Computed values

We ran PBEsol+DMFT on a W atom occupying a Ti lattice site in TiFe₄In [F4̄3m, #216] (sublattice concentration 1/4) and found that its largest screened d-shell local moment in the paramagnetic phase is 1.325 μ_B and its max. d-shell μ_inst is 2.160 μ_B.
We ran PBEsol+DMFT on a Gd atom occupying a Mo lattice site in 2H-molybdenum disulfide [P6₃/mmc, #194] (sublattice concentration 1/8) and found that its largest screened d-shell local moment in the paramagnetic phase is 0.410 μ_B and its max. d-shell μ_inst is 1.780 μ_B.
When a Mo atom occupying a Zn lattice site in stannite copper zinc germanium sulfide (sublattice concentration 1/5) is calculated with PBEsol+DMFT, the largest screened d-shell local moment in the paramagnetic phase is 1.122 μ_B and the max. d-shell μ_inst is 1.886 μ_B.
When a neutral Al-on-Nb antisite (site 3 of 3) in Nb₃CrAl₂C₂ [P3m1, #156] (calculated in a cell of 32 atoms) is calculated with PBEsol+DMFT, the largest screened d-shell local moment in the paramagnetic phase is 0.378 μ_B and the max. d-shell μ_inst is 2.000 μ_B.